First-principles data

* anatase TiO2(001) surface hydroxylated with 4.7 singly coordinated (terminal) OH per nm², reaction O-Ti(OiPr)3* + O3 → O-Ti(OiPr)2(OCMe2-OOOH)* (oxidant's insertion; following O-H* + Ti(OiPr)4 → O-Ti(OiPr)3* + iPrOH; the grafted Ti is bonded to one O and one OH of the surface), surface supercell of 1.28 nm²: RPBE//r2SCAN+rVV10 (remark: not checked against measurements; one determinant describes ozone poorly) forward reaction barrier from the adsorbed state -0.19 eV, transition state energy with respect to the isolated reactants 0.19 eV, reverse barrier 1.86 eV, overall activation energy, largest rise from any state to a later one 0.38 eV
* zinc blende Si0.5Ge0.5, antimony replacing silicon (SbSi), an ordered alloy, charge +1, atom: Ge with 3 Si at 2.39 Å and 1 Sb at 2.61 Å, 2.6 Å from the defect: PBEsol ΔSCF on r2SCAN geometries (remark: such values missed their lab check; one k-point can split like atoms by about 0.3 eV) Ge 2p binding energy shift with respect to the pristine bulk 0.47 eV
* bare C54-phase TiSi2(001), surface Ti atom (bonded to 8 Si, and to C of the adsorbate; 0.1 Å above the adsorbate-free surface's top heavy atom) beside intact adsorbed HfCp(NMe2)3, adsorbate coverage of 0.64 per nm²: RPBE ΔSCF on r2SCAN+rVV10 geometries (remark: its lab check passed, but had no case like this; the thin slab distorts; the surface is metastable, as it has a lower form; partly dissociated, with a bond stretched by over 18%) titanium 2p3/2 core-electron binding energy shift (ΔCEBE) from the same level in the substrate 0.56 eV
* zinc blende BP, oxygen replacing phosphorus (OP), charge state +1: r2SCAN meta-GGA O-B bond length (3 nearest B atoms) 1.67 Å, O–B stretching force constant for the 3 nearest B neighbors 0.5 eV/Å², O–B distance (4th nearest B atom) 2.68 Å, bond-stretching force constant k between O and its 4th closest B atom -1.5 eV/Å²
* aqueous cleavage of the Si-O bond of SiH-O at a corner of the cage Si4O6, whose other corners bear H (a cluster model of hydrogen silsesquioxane) by water, pure water, 3 explicit water molecules added, via the associative pathway: LC-ωPBE-D3(BJ)/SMD//B3LYP-D4 (remark: this method missed its lab check) ΔG of the reactant complex vs. separated reactants (25 °C) 27.4 kJ mol⁻¹, Gibbs energy change from the separated reactants to the first intermediate (adduct) at 25 °C 20.3 kJ mol⁻¹, ΔG(IM2) relative to isolated reactants (adduct, T = 25 °C) 49.0 kJ mol⁻¹, G_rel of the product complex (25 °C, reference: infinitely separated reactants) -54.8 kJ mol⁻¹
* AlN in No. 186, Cd_Al at the (0001) I2 stacking fault, charge state -1: PBEsol on r2SCAN geometries (remark: not checked against measurements) dopant segregation energy at the site closest to the fault plane, taken from the side of the polar fault with the lower dopant energy, negative values meaning segregation is favored 0.034 eV, minimum segregation energy over sites near the planar fault, for the side of the polar fault on which the defect has the lower energy, negative if bound to the fault -0.062 eV
* O3* dissociation to O2* + O* on O/Ir(111) with an initial coverage of 9.7 O atoms/nm², A = 1.03 nm²: RPBE//rev-vdW-DF2 (remark: the layer rearranges into a higher form than its reference, and a lower one may exist; it may split as it lands; the search may have missed a lower arrangement of the layer; the barrier may be too low, as DFT didn't follow the whole path) activation barrier relative to the adsorbed reactant 0.01 eV
* diamond cubic Si in Fd-3m, interstitial vanadium (V, which isn't a vacancy), in its lowest form at each charge: r2SCAN meta-GGA (remark: the spin is unsure) elastic dipole P at charge +1, Fermi level at the valence band maximum, with Pij = P δij (positive for expansion of the host) 3.8 eV
* Al3Y in No. 194, Y_Al–Al_i defect pair, most stable configuration found: RPBE + dilute-defect thermodynamics (remark: not checked against measurements) apparent defect formation energy at 300 °C, stoichiometric composition 4.96 eV, E_f^eff (300 °C, 0.2 at.% excess Al) 6.04 eV, E_f^eff (300 °C, 0.2 at.% excess Y) 3.02 eV
* layered hexagonal (held flat) AlN with Sc on 25% of the cation sites, clamped to the wurtzite phase's (0001) plane at +1% biaxial strain, one quasi-random Al36Sc12N48 cell: r2SCAN+rVV10 ECN of Al 3.8, average bond distance of Al to its bonded neighbors 1.876 Å, ECN of Sc 4.5, average bond distance of Sc to its bonded neighbors 2.052 Å, ECN of N 3.8, average bond distance of N to its bonded neighbors 1.911 Å
* amorphous In-Ga-Zn-O (In:Ga:Zn = 1:1:4), In atom (bonded to 5 O; 2.92 Å from the defect) at interstitial H (charge +1; as a hydroxyl; nearest metals Zn at 2.5 Å, In at 2.6 Å, Ga at 2.7 Å, In at 2.8 Å and Zn at 2.9 Å): r2SCAN meta-GGA (remark: not checked against measurements; a learned potential made the glass; without the cell's charged background, about 0.2 eV higher per unit of positive charge; with the core hole its sign may differ) In 1s binding energy shift in the initial-state approximation, relative to the In mean in the pristine film 0.37 eV, initial-state indium 1s core-electron binding energy minus that of the same atom without the defect 0.01 eV
* indium-doped HfO2 in the polar Pca2_1 phase, In on 6.25% of cation sites with compensating V_O on 1.56% of O sites, no applied stress, one SQS realization with cell contents Hf30In2O63: r2SCAN+rVV10 Born effective charge Z* of In (average) 3.61 e, Born effective charge Z* of Hf (average) 5.17 e, Born effective charge Z* of O (average) -2.58 e
* reaction NbF5(OH2)(g) + e⁻ → NbF4(OH2)⁻(g, weakly bound fragment complex) + F(g): B2GP-PLYP-D3(BJ)//ωB97X-D3(BJ) (remark: not checked against measurements) thermochemical onset at 0 K 4.08 eV
* amorphous SiO2 with one OH group to six Si (modelled as Si36O75H6), reaction Si-O + HCl → Si-Cl + H-O of one molecule with one Si-O bond, at one 1.6 Å bond picked as typical, with the attacked Si bonded to 4 O, and the leaving O to 2 Si at an angle of 150° to the bond: rev-vdW-DF2 on r2SCAN+rVV10 geometries (remark: barely checked against measurements; the glass is a bond-switching model; probably about 0.2 eV too low, to judge by coupled cluster on molecules) ETS (vs. free gas + empty glass) 1.71 eV, activation energy relative to the molecule's lowest-energy state next to the bond 2.11 eV
* AlHBr(a) → AlBr(a) + H(a) on the Al-terminated (110) face of Al3Ti: rev-vdW-DF2 (remark: this method puts whole depositions too far uphill) surface reaction energy ΔE, each adsorbate in its own cell 0.05 eV
* amorphous In-Ga-Zn-O (In:Ga:Zn = 2:1:2), Zn atom (bonded to 4 O; 3.54 Å from the defect) at an O vacancy holding one H (charge +1; as H on metal; the missing O was bonded to 3 In; nearest metals In at 2.1 Å, In at 2.1 Å, In at 2.6 Å, In at 3.3 Å and Zn at 3.5 Å): LAK on r2SCAN geometries (remark: such values missed their lab check; a learned potential made the glass) ⁶⁷Zn quadrupolar coupling constant C_Q 16.3 MHz